Compound & Space group & Case & Functional & Remark & Result & experiment \\
\hline
WMo3S3Se5 & P3m1 & - & PBE+D3(BJ) & - & a-axis length 3.229 Å; c-axis lattice parameter 25.00 Å & - \\
YNbO4 & Imm2 & - & r²SCAN & - & a-axis length 4.012 Å; b lattice parameter 6.574 Å; c-axis lattice parameter 9.975 Å; mass per unit volume 3.103 g/cm^3; average nearest-neighbor distance ⟨d$_{NN}$⟩ 1.941 Å; minimum nearest-neighbour distance 1.826 Å & YNbO4 (β-fergusonite, C2/c): density 5.57 g/cm³ (calculated from cell) \\
high tridymite (SiO$_2$) & - & - & GGA-PBEsol & - & a-axis length 5.286 Å; c-axis lattice parameter 8.626 Å; mass per unit volume 1.912 g/cm^3; average nearest-neighbor distance ⟨d$_{NN}$⟩ 1.618 Å; average nearest-neighbor distance around Si (CN = 4) 1.618 Å & a = 5.04, c = 8.25 Å (high tridymite (hexagonal), high-temperature form), density 2.23 g/cm³ (high-temperature tridymite, high-temperature form) \\
Pt$_3$Al & P4/mbm & Sn dopant on an Al site (Sn$_\text{Al}$), doped with 25% tin & GGA-PBEsol & - & a-axis length 5.528 Å; c-axis lattice parameter 7.813 Å; ⟨d⟩ from the doped site to its 10 NNs 2.781 Å; relative variation of the volume per atom 2.560 % & - \\
SnSi$_4$CGe$_4$ & Imm2 & - & GGA-PBE & - & a-axis length 3.829 Å; b lattice parameter 3.901 Å; c-axis lattice parameter 27.63 Å; mass per unit volume 4.294 g/cm^3; average nearest-neighbor distance ⟨d$_{NN}$⟩ 2.326 Å; minimum nearest-neighbour distance 2.111 Å & - \\
wurtzite BP & - & Si dopant on a P site (Si$_\text{P}$), 1/18 substitution & GGA-PBEsol & - & a-axis length 3.181 Å; c-axis lattice parameter 5.291 Å; ⟨d⟩ from the doped site to its 4 NNs 2.013 Å; relative variation of the volume per atom 0.327 % & - \\
ordered W$_{0.5}$Mo$_{0.5}$Te$_2$ & Pm & Bi dopant on a Te site (Bi$_\text{Te}$) (site 4 of 8), 1/16 substitution & PBE+D3(BJ) & - & a-axis length 6.301 Å; b lattice parameter 3.470 Å; c-axis lattice parameter 13.30 Å; ⟨d⟩ from the doped site to its 3 NNs 2.849 Å; relative variation of the volume per atom -0.393 % & - \\
CuAl$_7$ & P2/m & - & GGA-PBEsol & - & a-axis length 4.806 Å; b lattice parameter 2.832 Å; c-axis lattice parameter 9.225 Å & - \\
Sn$_2$CGe & P-4m2 & In dopant on a Sn site (In$_\text{Sn}$), 1/16 substitution & r²SCAN & - & a-axis length 3.905 Å; c-axis lattice parameter 5.730 Å; ⟨d⟩ from the doped site to its 4 NNs 2.455 Å; relative variation of the volume per atom -0.197 % & - \\
PtCu$_5$ & P-3m1 & - & GGA-PBEsol & - & a-axis length 2.602 Å; c-axis lattice parameter 12.41 Å & - \\
Nb$_2$GeS & Imm2 & - & GGA-PBEsol & - & a-axis length 3.282 Å; b lattice parameter 3.468 Å; c-axis lattice parameter 11.35 Å; mass per unit volume 7.471 g/cm^3; average nearest-neighbor distance ⟨d$_{NN}$⟩ 2.521 Å; minimum nearest-neighbour distance 2.479 Å & - \\
MgFe2SnO6 & R3 & - & GGA-PBEsol & - & a-axis length 5.141 Å; c-axis lattice parameter 13.81 Å & - \\
MoAu & R-3m & - & GGA-PBE & - & a-axis length 4.570 Å; c-axis lattice parameter 2.800 Å; mass per unit volume 14.41 g/cm^3; average nearest-neighbor distance ⟨d$_{NN}$⟩ 2.799 Å; average nearest-neighbor distance around Mo (CN = 8) 2.799 Å; average nearest-neighbor distance around Au (CN = 8) 2.799 Å & - \\
ordered W$_{0.25}$Mo$_{0.75}$GeSi & P4mm & Ga dopant on a Si site (Ga$_\text{Si}$) (next to 3 Ge, 3 Mo, 2 Si and 2 W), 1/8 substitution & GGA-PBE & - & a-axis length 4.645 Å; c-axis lattice parameter 8.133 Å; ⟨d⟩ from the doped site to its 10 NNs 2.695 Å; relative variation of the volume per atom 0.749 % & - \\
L12 Pd$_3$Fe & - & - & GGA-PBEsol & - & a-axis length 3.826 Å & a = 3.851 Å (cP4, L1_2 type) \\
AlCu & R-3m & - & GGA-PBEsol & - & a-axis length 2.752 Å; c-axis lattice parameter 12.19 Å & - \\
InGa$_2$N$_3$ & Cmc2$_1$ & - & GGA-PBE & - & a-axis length 3.327 Å; b lattice parameter 17.52 Å; c-axis lattice parameter 5.386 Å & - \\
Ti$_2$Si$_3$C$_5$ & Cm & N dopant on a C site (N$_\text{C}$) (site 1 of 5), 1/15 substitution & GGA-PBEsol & - & a-axis length 10.37 Å; b lattice parameter 3.131 Å; c-axis lattice parameter 7.896 Å; ⟨d⟩ from the doped site to its 4 NNs 1.926 Å; relative variation of the volume per atom -0.843 % & - \\
Sn3PbTe4 & Pm-3m & P substituting for Te (next to 6 Sn), 1 in 16 & GGA-PBE & - & a-axis length 6.401 Å; ⟨d⟩ from the doped site to its 6 NNs 2.939 Å; relative variation of the volume per atom -2.591 % & - \\
ordered In$_{0.5}$Ga$_{0.5}$S$_{0.5}$Se$_{0.5}$ & P-6m2 & Pb dopant on a Ga site (Pb$_\text{Ga}$), doped with 12.5% lead & rVV10 & - & a-axis length 3.936 Å; c-axis lattice parameter 16.32 Å; ⟨d⟩ from the doped site to its 4 NNs 2.817 Å; relative variation of the volume per atom 2.945 % & - \\
TiNbC2 & P4/mmm & - & GGA-PBEsol & - & a-axis length 3.098 Å; c-axis lattice parameter 4.373 Å; mass per unit volume 6.518 g/cm^3; average nearest-neighbor distance ⟨d$_{NN}$⟩ 2.187 Å; minimum nearest-neighbour distance 2.187 Å & - \\
ordered Sn$_{0.2}$Ge$_{0.8}$Te & Cm & - & GGA-PBEsol & - & a-axis length 7.419 Å; b lattice parameter 4.206 Å; c-axis lattice parameter 17.43 Å; mass per unit volume 6.449 g/cm^3; average nearest-neighbor distance ⟨d$_{NN}$⟩ 2.859 Å; β (conventional cell) 97.43 ° & - \\
Mg$_2$ZnO$_3$ & Immm & As dopant on an O site (As$_\text{O}$) (site 1 of 2), doped with 6.67% arsenic & GGA-PBE & - & a-axis length 3.189 Å; b lattice parameter 4.279 Å; c-axis lattice parameter 9.331 Å; ⟨d⟩ from the doped site to its 6 NNs 2.407 Å; relative variation of the volume per atom 8.269 % & - \\
TaMoS$_2$Se$_2$ & P-6m2 & In dopant on a Mo site (In$_\text{Mo}$), 1/4 substitution & PBE+D3(BJ) & - & a-axis length 3.366 Å; c-axis lattice parameter 12.23 Å; ⟨d⟩ from the doped site to its 6 NNs 2.597 Å; relative variation of the volume per atom 3.910 % & - \\
Sc$_2$AlN$_3$ & P-3m1 & Si dopant on a N site (Si$_\text{N}$) (next to 3 Al and 3 Sc), doped with 16.7% silicon & GGA-PBEsol & - & a-axis length 3.081 Å; c-axis lattice parameter 8.313 Å; ⟨d⟩ from the doped site to its 6 NNs 2.768 Å; relative variation of the volume per atom 11.25 % & - \\
SiGe2N4 & P21/m & - & GGA-PBEsol & - & a-axis length 7.913 Å; b lattice parameter 3.035 Å; c-axis lattice parameter 7.944 Å & - \\
IrPtGe2 & Pmn21 & - & LDA & - & a-axis length 3.646 Å; b lattice parameter 5.487 Å; c-axis lattice parameter 6.144 Å; mass per unit volume 14.39 g/cm^3; average nearest-neighbor distance ⟨d$_{NN}$⟩ 2.450 Å; minimum nearest-neighbour distance 2.436 Å & - \\
rock-salt CsI & - & - & GGA-PBEsol & - & a-axis length 7.646 Å; mass per unit volume 3.861 g/cm^3; average nearest-neighbor distance ⟨d$_{NN}$⟩ 3.823 Å; minimum nearest-neighbour distance 3.823 Å & a = 7.66 Å (β, rock-salt); CsI (Pm-3m): density 4.52 g/cm³ (single crystal, 293 K) \\
Cu8Sb3As & P4mm & - & GGA-PBEsol & - & a-axis length 3.914 Å; c-axis lattice parameter 12.00 Å & - \\
NbWS$_2$Te$_2$ & P-6m2 & Fe dopant on a W site (Fe$_\text{W}$), 1/4 substitution & rev-vdW-DF2 & - & a-axis length 3.410 Å; c-axis lattice parameter 12.77 Å; ⟨d⟩ from the doped site to its 6 NNs 2.625 Å; relative variation of the volume per atom -2.321 % & - \\
Hf$_4$N$_3$ & R3m & - & GGA-PBEsol & - & a-axis length 3.165 Å; c-axis lattice parameter 31.42 Å & - \\
W$_2$MoCrN$_4$ & P-3m1 & P dopant on a N site (P$_\text{N}$) (next to 3 Cr and 3 W), 1/16 substitution & GGA-PBEsol & doubtful & a-axis length 2.854 Å; c-axis lattice parameter 11.15 Å; ⟨d⟩ from the doped site to its 6 NNs 2.283 Å; relative variation of the volume per atom 3.309 % & - \\